First-principles data

Task: estimate the SevenNet-0 (machine-learned potential) result for Al4Fe5Si (P4/mmm) (remark: without LO-TO splitting).
Answer: ω_max(Γ) 300 1/cm